Calculated properties

We ran HSE06 on a C atom (bonded to 3 Si at 1.79 to 1.80 Å; 0.0 Å from the defect's centre; 0.7 Å into the 4H-SiC from the interface) at a C dangling bond (backed by three Si) (charge -1; 0.7 Å into the 4H-SiC from the interface) in a stack of (112̄0) 4H-SiC with a nitrided SiO₂ dielectric (remark: one small model of the interface) and found that its IAO partial charge on C in the ground state is -1.24 e.